First-principles data

| compound | space group | theory | result |
|---|---|---|---|
| Ba₃CaIr₂O₉ | P3̄m1, trigonal | DFT (r2SCAN) | ρ 7.73 g/cm³; energy relative to competing phases 2 meV/atom; crystal binding energy relative to isolated atoms 5.40 eV/atom; electronic density of states at the Fermi level N(E_F) 0.16 per eV per atom |
| HfMnFe₄ | F4̄3m, cubic | DFT (r2SCAN) | ρ 9.45 g/cm³; energy relative to competing phases 1 meV/atom; crystal binding energy relative to isolated atoms 4.84 eV/atom; electronic density of states at the Fermi level N(E_F) 0.61 per eV per atom |
| Y₇NbV₈O₃₂ | I4̄, tetragonal | DFT (r2SCAN) | ρ 4.90 g/cm³; energy relative to competing phases 55 meV/atom; crystal binding energy relative to isolated atoms 6.59 eV/atom |
| Ti₂Si₂O₇ | C2/m, monoclinic | r2SCAN+U | ρ 3.60 g/cm³; energy relative to competing phases 3 meV/atom |
| Ti8In8ON3 | R-3m | DFT (r2SCAN) | ρ 6.88 g/cm³; crystal binding energy relative to isolated atoms 4.68 eV/atom; electronic density of states at the Fermi level N(E_F) 0.439 per eV per atom |
| Zr3Ir2In3 | P-62m | DFT (r2SCAN) | ρ 10.33 g/cm³; energy relative to competing phases -50 meV/atom; crystal binding energy relative to isolated atoms 5.54 eV/atom; electronic density of states at the Fermi level N(E_F) 0.31 per eV per atom |
| CuZn₁₆Sn₁₅Sb₁₆As₁₆ | P1, triclinic | r2SCAN+rVV10 | ρ 5.69 g/cm³; energy relative to competing phases 34 meV/atom; crystal binding energy relative to isolated atoms 2.89 eV/atom; electronic density of states at the Fermi level N(E_F) 0.18 per eV per atom |
| BiRuTe | P21/c | r2SCAN+rVV10 | ρ 10.39 g/cm³; energy relative to competing phases -29 meV/atom; crystal binding energy relative to isolated atoms 4.15 eV/atom |
| Sc₅InN₄ | R3̄m, rhombohedral | DFT (r2SCAN) | ρ 4.83 g/cm³; energy relative to competing phases 2 meV/atom; crystal binding energy relative to isolated atoms 6.02 eV/atom; electronic density of states at the Fermi level N(E_F) 0.20 per eV per atom |
| Ta₃S₂ | I4/mmm, tetragonal | r2SCAN+rVV10 | ρ 11.64 g/cm³; energy relative to competing phases 140 meV/atom; crystal binding energy relative to isolated atoms 6.98 eV/atom; electronic density of states at the Fermi level N(E_F) 0.36 per eV per atom |
| CdIn₂GeN₄ | I4̄2m, tetragonal | r2SCAN+rVV10 | ρ 6.88 g/cm³; energy relative to competing phases 12 meV/atom; crystal binding energy relative to isolated atoms 3.88 eV/atom |
| Li₃YN₂ | Ia3̄, cubic | DFT (r2SCAN) | ρ 3.21 g/cm³; energy relative to competing phases 10 meV/atom; crystal binding energy relative to isolated atoms 4.01 eV/atom |